compound	space group	system	functional	computed E$_{gap}$ [eV]	expt.
WMoS$_{3}$Se	P3m1	-	DFT (PBE)	0.86	-
Sb2Se3	Pnma	-	r2SCAN+D3(BJ)	0.97	band gap 1.2 eV (orthorhombic)
Al6Se7	P21/m	+2% biaxial strain in the (100) plane, other dimensions held	DFT-LDA	0.00	-
LaLuAl2O6	R32	on the lattice of LaScAl2O6	DFT (PBE)	4.87	-